Calculated properties

With LDA, we obtain for a neutral Ni vacancy defect (Vac_Ni) in Ni2PO5 (Fddd) (32-atom cell, from the pure elements) (remark: doubtful: it includes the strain energy of another functional's geometry) a defect formation energy of 2.9 eV. With HISS, we obtain for a neutral Y antisite on the Ir site (Y_Ir) in Y2IrIn (P4/mmm) (32-atom cell) a DOS within ~0.4 eV of E_F of 0.432 states/eV per atom. Calculations on Y2ScAlO6 (P21/c) with WC (remark: doubtful: it includes the strain energy of another functional's geometry) yield an enthalpy of formation of -3.6 eV/atom. With HISS, we obtain for a neutral Se antisite on the S site (Se_S) (site 3 of 3) in ordered MgPbS1.5Se0.5 (Pm) (32-atom cell) a calculated largest eigenvalue gap in the neighborhood of the Fermi level of 1.424 eV and a calculated gap between the highest occupied and lowest unoccupied levels of 1.424 eV. Calculations on the (10-10) surface plane of TaMoSi (P-62m) (6.0 Å film) with r²SCAN yield a surface formation energy of 2.9 J m-2. Calculations on the (11-20) surface plane of HfZrO (P3m1) (8.1 Å film) with HSE06 yield a DOS within ~0.2 eV of E_F of 0.352 states/eV per atom. Calculations on a neutral Ca interstitial in Ca2Pt3AlGe4 (P-4m2) (30-atom cell, from the pure elements) with r²SCAN yield a defect formation energy of 2.5 eV. Calculations on Hf3TiP5 (Cm) with r²SCAN yield a DOS within ~0.4 eV of E_F of 0.300 states/eV per atom and an energy of mixing ΔE_mix (reference states: Ti4P5 and Hf4P5, both in space group I4/m) of 15.03 meV atom⁻¹. Calculations on Bi8Se5Cl (R-3m) (far pair) with PET-OMAD-S+D3(BJ) (machine-learned potential) yield an E(pair) − E(isolated defects) of 0.156 eV. Calculations on the (100) surface plane of YAgS2 (P2/m) (13.0 Å film) with r2SCAN+SOC yield an E_vac − E_VBM of 5.1 eV. Calculations on Sr on the Ba site (Sr_Ba) in BaMgAg2In2 (C2/m) (1 in 4) with r²SCAN yield an energy of substitution of 0.1 eV. With r2SCAN+rVV10, we obtain for MnSnSe4 (C2/m) an atomic volume of 24 Å^3/atom. With LDA, we obtain for LaIrAuGa2 (P4/nmm) a DOS within ~0.2 eV of E_F of 0.706 states/eV per atom. With PBEsol, we obtain for Pb substituting for Al in Nb3Mo3PtAl (R3) (1 in 4) an energy of substitution of 1.7 eV. Calculations on Cr2Pd2AgAu3 (Fmmm) with LDA yield a DOS within ~0.4 eV of E_F of 0.675 states/eV per atom, a spin polarization near the Fermi level of 77.40 % and a maximum atom-resolved spin moment of 3.567 μB. With LDA, we obtain for a neutral Mo vacancy defect (Vac_Mo) (site 1 of 4) in MoO3 (molybdenum trioxide) (P1) (32-atom cell, Mo-rich) (remark: doubtful: it includes the strain energy of another functional's geometry) a defect formation energy of 11.3 eV.